{"compound": "the reaction CH2C(O)CHC(C)O* → CH2C(O)CHCO* + C* on Ru(0001)", "method": "r2SCAN+rVV10//rev-vdW-DF2", "remark": "the same calculation in rev-vdW-DF2 missed its lab check", "activation barrier relative to the adsorbed reactant [eV]": 0.94}
{"compound": "SiGe (F-43m) with N on 3.12% of the Ge sites (7.3×10²⁰ cm⁻³)", "system": "ordered alloy, periodic array of neutral dopants, at the undoped r2SCAN lattice, a competing form, site symmetry -43m", "method": "r2SCAN", "remark": "not checked against measurements", "energy relative to the preferred configuration with 3m site symmetry [eV]": 0.32, "mean N nearest-neighbour bond length [Å]": 2.048, "deviation of the nitrogen position from the ideal site [Å]": 0.00}
{"compound": "RuAl", "space_group": "#221", "system": "substrate-free layer, 1.05 nm thick, parallel to the (110) plane, thickness 5 ML, temperature 300 K, current direction [1-10]", "method": "PBEsol + non-self-consistent spin-orbit coupling on rescaled r2SCAN geometries", "remark": "not checked against measurements; functionals differ widely on its moments", "ballistic conductance per width G/W at -0.2 eV relative to the Fermi level [G₀/nm]": 12.7, "ballistic conductance per width G/W at -0.1 eV relative to the Fermi level [G₀/nm]": 12.4, "ballistic conductance per width G/W at +0.1 eV relative to the Fermi level [G₀/nm]": 10.3, "ballistic conductance per width G/W at +0.2 eV relative to the Fermi level [G₀/nm]": 8.27}
{"compound": "the gas-phase reaction BMe2(NSi2H6) → BMe2 + NSi2H6", "system": "NSi2H6: disilylamido", "method": "ωB97M-V//PBE0-D3(BJ)", "remark": "not checked against measurements", "bond dissociation energy at 298 K (as an enthalpy) [kJ mol⁻¹]": 569.0, "ΔG_r at 298 K and 1 bar [kJ mol⁻¹]": 506, "ΔG_r at 500 K and 1 bar [kJ mol⁻¹]": 465, "ΔG_r at 700 K and 1 bar [kJ mol⁻¹]": 424}
{"compound": "CH3C(C)OH(a) → CH2C(C)OH(a) + H(a) on the Rh(211) facet", "method": "harmonic transition-state theory on RPBE//rev-vdW-DF2", "log10 of the forward rate constant in s⁻¹ at 200 °C": 7.3, "log10 of the forward rate constant in s⁻¹ at 300 °C": 8.2, "log10 of the forward rate constant in s⁻¹ at 400 °C": 8.8, "log10 k_b (s⁻¹ per site, unit coverages) at 300 °C": 6.8}
{"compound": "zincite (ZnO)", "system": "H–Cu defect pair (H_{i}–Cu_{Zn}), charge +1, Cs symmetry, local vibrational mode: the highest of 4, mainly a stretch of O-H", "method": "r2SCAN", "H→D isotope shift of the defect's harmonic vibrational frequency [cm⁻¹]": -966.7, "H/D wavenumber ratio in the harmonic approximation on deuteration of the defect": 1.375, "¹⁶O → ¹⁸O isotope shift of the harmonic frequency for an O atom 0.97 Å from the defect H atom [cm⁻¹]": -11.2}
{"compound": "ZnSe", "space_group": "F-43m", "system": "S on Se's site at the intrinsic stacking fault on (111), charge 0", "method": "r2SCAN", "Bader charge on S at the site closest to the fault plane [e]": -0.97, "nearest-neighbor distance of S on the site nearest the fault plane [Å]": 2.365, "Bader charge on S in the bulk-like region far from the fault [e]": -0.96, "d_NN(S) far from the fault [Å]": 2.362, "relaxation volume Ω_rel in the bulk-like region distant from the fault [Å^3]": -6.8}
{"compound": "Cu substituting for one Ni atom at a depth of 4.2 Å in Al/Ni-terminated NiAl(110)", "method": "BEEF-vdW on rescaled rev-vdW-DF2 geometries", "remark": "the same calculation in rev-vdW-DF2 missed its lab check on pure metals", "reaction energy for substituting Cu for Ni, consuming solid Cu and forming ferromagnetic solid Ni [eV]": 0.87}
{"compound": "one Re atom on free-standing pristine graphene", "method": "r2SCAN+rVV10", "remark": "not checked against measurements; assumes that the spin changes freely", "through-plane migration barrier across the sheet from the landing site [eV]": 5.70}
{"compound": "Si4O5N2 layer on the (001) surface of silicon", "system": "Si atom (bonded to 1 O at 1.64 Å, 2 N at 1.77 to 1.79 Å and 1 Si at 2.56 Å; 1.4 Å from the defect's centre; 2.0 Å into the amorphous Si4O5N2 from the interface) at an O vacancy (charge 0; 2.7 Å into the amorphous Si4O5N2 from the interface) in a stack", "method": "HSE06 ΔSCF", "remark": "atoms' shifts narrowly missed their lab check; one small model of the interface; the frozen core made Si's shifts 12% too large in test molecules", "Si 2p binding energy shift with respect to the same atom without the defect [eV]": -0.41}
{"compound": "gas-phase reaction HfBr3 → HfBr2 + Br", "method": "ωB97M(2)//PBE0-D3(BJ)", "remark": "not checked against measurements", "bond dissociation energy at 298 K (as an enthalpy) [kJ mol⁻¹]": 434.3}
{"compound": "gas-phase reaction AlF2I → AlFI + F", "method": "ωB97M(2)//PBE0-D3(BJ)", "remark": "not checked against measurements", "298 K enthalpy of reaction [kJ mol⁻¹]": 629.2}
{"compound": "Si-Si bond cleavage in SiH2(OH)-SiH2SiH3 (a cluster model of silicon) by OH⁻ in aqueous solution", "system": "associative pathway, 3 additional explicit waters, etchant concentration 1 mol/L", "method": "r2SCAN-D4/SMD//B3LYP-D4", "remark": "this method missed its lab check", "ΔG‡ at 25 °C (maximum rise in G from the reactants or any prior minimum) [kJ mol⁻¹]": 49.2, "per-bond log10 TST rate (rate in s⁻¹) for 1 M etchant at T = 25 °C": 4.2}
{"compound": "bare Mo(110) versus amorphous Si3N4 with 4.3 NH2 and 4.3 NH per nm²", "system": "initial uptake of tricarbonyl(cycloheptatriene)molybdenum with no inhibitor, precursor at 10 Pa", "method": "transition-state theory on rev-vdW-DF2//r2SCAN+rVV10 (no better than guessing on published processes)", "remark": "this method missed its lab check on sticking probabilities; first steps on ideal surfaces, not a film's selectivity; one patch of a glass that a learned potential made; the slab has a lower form; this approach missed its lab check on selectivity; uptake on Mo(110) may be too high", "log10 uptake rate on Mo(110) minus log10 uptake rate on Si3N4 at 150 °C": 15.4, "log10 uptake rate on Mo(110) minus log10 uptake rate on Si3N4 at 250 °C": 13.5, "log10 uptake rate on Mo(110) minus log10 uptake rate on Si3N4 at 350 °C": 12.2}
{"compound": "rutile TiO2", "system": "(001) film strained 50% of the way to the lattice of MoO2, space group I-4", "method": "DD-PBE0 on r2SCAN+rVV10 geometries", "remark": "not checked against measurements", "calculated band gap [eV]": 3.24}
{"compound": "gaseous Mo(SiH3O)2Cl2", "method": "ωB97X-D3(BJ)", "permanent electric dipole moment (μ) [D]": 1.97}